Computed values

At the HSE06 level, nitrogen replacing oxygen in rutile O2Sn (total spin moment of 2 μB in the +3 charge state and 1 μB in the +2 charge state) (remark: it has rearranged away from the named sites; one charge is never the lowest (negative U); such energies were too low in their lab check) shows a classical (Franck-Condon) emission energy for radiative electron capture at charge +3 of 0.51 eV and a vertical excitation energy from the VBM to the defect level, initial charge state +3 of 2.35 eV.

According to DD-r2SCAN, tungsten replacing hafnium neighboring the hydrogen interstitial in HfO4Zr in Pc (total magnetization (μB): 2 for q = +1, 1 for q = 0, metastable minimum for q = 0) (remark: a lower electronic state was found; such values missed their lab check) has a classical (Franck-Condon) emission energy for radiative electron capture at charge +1 of 0.13 eV and a vertical optical transition energy for electron ionization at q = 0 of 2.41 eV.

According to DD-r2SCAN, C on O's site next to interstitial H in β-Ga2O3 in C2/m (on the O site with 3 Ga neighbours at a mean 1.91 Å, net spin 1 μB at charge 0 and 0 μB at charge -1) (remark: one charge is never the lowest (negative U); the host also self-traps holes; such values missed their lab check) has a vertical transition energy for radiative hole capture, initial charge state -1 of 2.08 eV and a vertical excitation energy from the VBM to the defect level, initial charge state 0 of 4.50 eV.

At the HISS level, substitutional gold neighboring substitutional selenium in c-Si (total spin moment of 2 μB in the +1 charge state and 1 μB in the 0 charge state) (remark: the spin is unsure; such values missed their lab check) shows a classical (Franck-Condon) emission energy for radiative electron capture at charge +1 of 0.57 eV, a vertical optical transition energy for electron ionization at q = 0 of 0.92 eV, a vertical transition energy for radiative hole capture, initial charge state 0 of 0.50 eV and a vertical excitation energy from the VBM to the defect level, initial charge state +1 of 0.85 eV.

At the r2SCAN level, silicon replacing gallium neighboring a missing gallium atom in α-GaN (total spin moment of 2 μB in the 0 charge state and 1 μB in the -1 charge state) (remark: the spin is unsure; such energies were too low in their lab check) shows a classical (Franck-Condon) emission energy for radiative electron capture at charge 0 of 1.00 eV, a vertical optical transition energy for electron ionization at q = -1 of 1.71 eV, a vertical transition energy for radiative hole capture, initial charge state -1 of 0.65 eV and a vertical excitation energy from the VBM to the defect level, initial charge state 0 of 1.36 eV.

At the HSE06 level, carbon replacing oxygen neighboring silicon replacing hafnium in m-HfO2 (O site type: 4 × Hf at mean 2.20 Å, spin polarization 0 μB at q = +2 and 1 μB at q = +1, metastable minimum used for q = +2) (remark: it has rearranged away from the named sites; one charge is never the lowest (negative U); such energies were too low in their lab check) shows a classical (Franck-Condon) emission energy for radiative electron capture at charge +2 of 2.07 eV and a vertical optical transition energy for electron ionization at q = +1 of 4.58 eV.

According to r2SCAN, lithium replacing aluminum in 2H-AlN (total magnetization (μB): 3 for q = +1, 2 for q = 0, metastable minimum for q = 0) (remark: the spin is unsure; such energies were too low in their lab check) has a classical (Franck-Condon) emission energy for radiative electron capture at charge +1 of 4.33 eV and a vertical excitation energy from the VBM to the defect level, initial charge state +1 of 0.58 eV.

At the HSE06 level, Si on Hf's site in HfSiO4 in I41/amd (net spin 1 μB at charge +1 and 0 μB at charge 0) (remark: the same atoms are lower as another defect; such energies were too low in their lab check) shows a classical (Franck-Condon) emission energy for radiative electron capture at charge +1 of 5.36 eV and a vertical excitation energy from the VBM to the defect level, initial charge state +1 of 1.88 eV.

At the HISS level, nitrogen replacing oxygen in rutile GeO2 in P42/mnm (total magnetization (μB): 0 for q = +5, 1 for q = +4, metastable minimum for q = +5) (remark: it has rearranged away from the named sites; the same atoms are lower as another defect; an unsure charge correction; such values missed their lab check) shows a classical (Franck-Condon) emission energy for radiative electron capture at charge +5 of 2.68 eV and a vertical excitation energy from the VBM to the defect level, initial charge state +5 of 2.36 eV.

At the HISS level, tin replacing zinc in zincblende SeZn in F-43m (total spin moment of 1 μB in the +1 charge state and 0 μB in the 0 charge state) (remark: such values missed their lab check) shows a classical (Franck-Condon) emission energy for radiative electron capture at charge +1 of 0.64 eV, a vertical optical transition energy for electron ionization at q = 0 of 1.57 eV, a vertical transition energy for radiative hole capture, initial charge state 0 of 1.29 eV and a vertical excitation energy from the VBM to the defect level, initial charge state +1 of 2.23 eV.

According to DD-r2SCAN, antisite gallium on the arsenic sublattice in cubic AsGa (total spin moment of 1 μB in the -1 charge state and 0 μB in the -2 charge state) (remark: such values missed their lab check) has a classical (Franck-Condon) emission energy for radiative electron capture at charge -1 of 0.37 eV, a vertical optical transition energy for electron ionization at q = -2 of 0.79 eV, a vertical transition energy for radiative hole capture, initial charge state -2 of 0.56 eV and a vertical excitation energy from the VBM to the defect level, initial charge state -1 of 0.98 eV.

At the HSE06 level, titanium replacing silicon neighboring a missing nitrogen atom in beta-N4Si3 in P63/m (3-fold Si-coordinated N site, mean distance 1.73 Å, total magnetic moment 0 μB for q = +1 and 1 μB for q = 0) (remark: such energies were too low in their lab check) shows a classical (Franck-Condon) emission energy for radiative electron capture at charge +1 of 3.11 eV, a vertical optical transition energy for electron ionization at q = 0 of 4.69 eV, a vertical transition energy for radiative hole capture, initial charge state 0 of 1.08 eV and a vertical excitation energy from the VBM to the defect level, initial charge state +1 of 2.65 eV.

According to HSE06, cadmium replacing zirconium in monoclinic O2Zr in P21/c (total spin moment of 2 μB in the +2 charge state and 1 μB in the +1 charge state) (remark: the same atoms are lower as another defect; such energies were too low in their lab check) has a classical (Franck-Condon) emission energy for radiative electron capture at charge +2 of 3.78 eV.

At the HSE06 level, lithium replacing aluminum in α-Al2O3 (total spin moment of 0 μB in the 0 charge state and 1 μB in the -1 charge state) (remark: such energies were too low in their lab check) shows a classical (Franck-Condon) emission energy for radiative electron capture at charge 0 of 1.59 eV and a vertical excitation energy from the VBM to the defect level, initial charge state 0 of 6.52 eV.

At the DD-r2SCAN level, substitutional aluminum neighboring substitutional gallium in alpha-Ge (total spin moment of 1 μB in the -1 charge state and 0 μB in the -2 charge state) (remark: the pair isn't bound at some charges; such values missed their lab check) shows a classical (Franck-Condon) emission energy for radiative electron capture at charge -1 of 0.35 eV and a vertical excitation energy from the VBM to the defect level, initial charge state -1 of 0.36 eV.

According to HISS, fluorine replacing oxygen neighboring tin replacing silicon in low quartz (O2Si) (total magnetization (μB): 0 for q = +1, 1 for q = 0, metastable minimum for q = +1) (remark: it has rearranged away from the named sites; such values missed their lab check) has a classical (Franck-Condon) emission energy for radiative electron capture at charge +1 of 2.08 eV, a vertical optical transition energy for electron ionization at q = 0 of 6.50 eV, a vertical transition energy for radiative hole capture, initial charge state 0 of 2.47 eV and a vertical excitation energy from the VBM to the defect level, initial charge state +1 of 6.89 eV.

According to r2SCAN, iridium replacing indium in bixbyite In2O3 (6-fold O-coordinated In site, mean distance 2.18 Å, total magnetic moment 3 μB for q = +3 and 2 μB for q = +2) (remark: one charge would lose its carrier to a band; such energies were too low in their lab check) has a classical (Franck-Condon) emission energy for radiative electron capture at charge +3 of 1.16 eV.

According to HISS, the hydrogen interstitial in 2H-MoS2 (total spin moment of 0 μB in the +1 charge state and 1 μB in the 0 charge state) (remark: such values missed their lab check) has a classical (Franck-Condon) emission energy for radiative electron capture at charge +1 of 0.18 eV, a vertical optical transition energy for electron ionization at q = 0 of 1.21 eV, a vertical transition energy for radiative hole capture, initial charge state 0 of 0.12 eV and a vertical excitation energy from the VBM to the defect level, initial charge state +1 of 1.14 eV.

According to HISS, Mg on Ti's site in tetragonal SrTiO3 in I4/mcm (net spin 1 μB at charge -1 and 0 μB at charge -2) (remark: one charge is never the lowest (negative U); depends on the cell's size; may include a distortion of the host itself; such values missed their lab check) has a classical (Franck-Condon) emission energy for radiative electron capture at charge -1 of 1.85 eV and a vertical excitation energy from the VBM to the defect level, initial charge state -1 of 2.21 eV.

According to r2SCAN, Cu on Al's site in rhombohedral LaAlO3 in R-3c (net spin 0 μB at charge +2 and 1 μB at charge +1) (remark: the spin is unsure; one charge would lose its carrier to a band; such energies were too low in their lab check) has a classical (Franck-Condon) emission energy for radiative electron capture at charge +2 of 3.77 eV and a vertical excitation energy from the VBM to the defect level, initial charge state +2 of 0.62 eV.

According to DD-r2SCAN, Ni on Si's site in Si2N2O in Cmc21 (net spin 3 μB at charge -1 and 2 μB at charge -2) (remark: such values missed their lab check) has a classical (Franck-Condon) emission energy for radiative electron capture at charge -1 of 3.13 eV, a vertical optical transition energy for electron ionization at q = -2 of 5.05 eV, a vertical transition energy for radiative hole capture, initial charge state -2 of 3.00 eV and a vertical excitation energy from the VBM to the defect level, initial charge state -1 of 4.91 eV.

According to r2SCAN, bismuth replacing titanium in anatase O2Ti in I41/amd (total spin moment of 1 μB in the 0 charge state and 0 μB in the -1 charge state) (remark: one charge is never the lowest (negative U); the host also self-traps holes; such energies were too low in their lab check) has a vertical transition energy for radiative hole capture, initial charge state -1 of 0.92 eV and a vertical excitation energy from the VBM to the defect level, initial charge state 0 of 2.47 eV.

At the HISS level, germanium replacing silicon neighboring a missing carbon atom in 4H-CSi (hk pair with h on the Si sublattice and k on the C sublattice, net magnetic moment 0 μB when the charge is +2 and 1 μB when it is +1) (remark: such values missed their lab check) shows a classical (Franck-Condon) emission energy for radiative electron capture at charge +2 of 1.14 eV, a vertical optical transition energy for electron ionization at q = +1 of 2.35 eV, a vertical transition energy for radiative hole capture, initial charge state +1 of 1.34 eV and a vertical excitation energy from the VBM to the defect level, initial charge state +2 of 2.54 eV.

At the HISS level, copper replacing lanthanum in hexagonal La2O3 in P-3m1 (total spin moment of 1 μB in the +1 charge state and 0 μB in the 0 charge state) (remark: it has rearranged away from the named sites; the same atoms are lower as another defect; such values missed their lab check) shows a classical (Franck-Condon) emission energy for radiative electron capture at charge +1 of 3.42 eV and a vertical optical transition energy for electron ionization at q = 0 of 5.79 eV.